Task: estimate the ωB97M-V/SMD//B3LYP-D4 result for the intermediate in the aqueous cleavage of the Y-O bond of YF2(H2O)-OY(OH)2(H2O) (a cluster model of Y2O3) by H2O2 (keeping its O-O bond) (3 further explicit waters, etchant at 1 mol/L, a path on which the metal first binds the new group; at this point: with the bond whole and a new group other than water on the metal).
Answer: Y-O WBO (bond to leaving group) 0.49, net atomic charge of the yttrium centre from intrinsic atomic orbitals 1.50 e and net atomic charge of the leaving O from IAO population analysis -0.83 e

Q: What does ωB97M-V/SMD//B3LYP-D4 give for the first intermediate in the aqueous cleavage of the Y-O bond of YF2(H2O)-OY(OH)2(H2O) (a cluster model of Y2O3) by HF2⁻ (3 further explicit waters, etchant at 1 mol/L, a path on which the metal first binds the new group; at this point: with the bond whole and a new group other than water on the metal)?
A: The Y-O WBO (bond to leaving group) is 0.41, the net atomic charge of the yttrium centre from intrinsic atomic orbitals is 1.46 e and the net atomic charge of the leaving O from IAO population analysis is -0.85 e.

Q: What does ωB97M-V/SMD//B3LYP-D4 give for the first transition state in the aqueous cleavage of the Y-O bond of YF2(H2O)-OY(OH)2(H2O) (a cluster model of Y2O3) by H2O2 (keeping its O-O bond) (3 further explicit waters, etchant at 1 mol/L, a path on which the metal first binds the new group; at this point: Y-O forms and H transfer)?
A: The Y-O WBO (bond to leaving group) is 0.42, the net atomic charge of the yttrium centre from intrinsic atomic orbitals is 1.56 e, the net atomic charge of the leaving O from IAO population analysis is -0.85 e and the Wiberg bond order of the Y–O bond being formed is 0.06.

Task: estimate the ωB97M-V/SMD//B3LYP-D4 result for the first TS in the Y-O bond-breaking reaction of HF2⁻(aq) with the Y2O3 model cluster Y(OH)F(H2O)-OY(OH)2(H2O) (3 further explicit waters, etchant at 1 mol/L, a path on which the metal first binds the new group; at this point: Y-F forms).
Answer: Y-O WBO (bond to leaving group) 0.40, net atomic charge of the yttrium centre from intrinsic atomic orbitals 1.42 e, net atomic charge of the leaving O from IAO population analysis -0.86 e and Wiberg bond order of the Y–F bond being formed 0.11

Q: What does ωB97M-V/SMD//B3LYP-D4 give for the second intermediate in the aqueous cleavage of the Y-O bond of Y(OH)2(H2O)-OY(OH)2(H2O) (a cluster model of Y2O3) by HF with H3O⁺ (3 further explicit waters, etchant at 1 mol/L, its parts already together, a path on which the metal first binds the new group; at this point: with the bond whole and a new group other than water on the metal)?
A: The Y-O WBO (bond to leaving group) is 0.21, the net atomic charge of the yttrium centre from intrinsic atomic orbitals is 1.53 e, the net atomic charge of the leaving O from IAO population analysis is -0.68 e and the Y–F Wiberg index for the newly created bond is 0.66.

Q: What does ωB97M-V/SMD//B3LYP-D4 give for the second saddle point on the path by which HF and H3O⁺ together cleave the Y–O bond of the Y2O3 model compound Y(OH)F(H2O)-OY(OH)2(H2O) in water (3 further explicit waters, etchant at 1 mol/L, its parts already together, a path on which the metal first binds the new group; at this point: Y-O breaks)?
A: The Y-O WBO (bond to leaving group) is 0.08, the net atomic charge of the yttrium centre from intrinsic atomic orbitals is 1.56 e and the net atomic charge of the leaving O from IAO population analysis is -0.84 e.